{"formula": "gaseous MoCp⁻", "case": "septet, anion of: (cyclopentadienyl)molybdenum", "xc": "r2SCAN-D4//ωB97X-D3(BJ)", "remark": "the singlet is spin-contaminated, so the true gap may differ much", "electronic energy of the singlet relative to the septet [eV]": 0.97}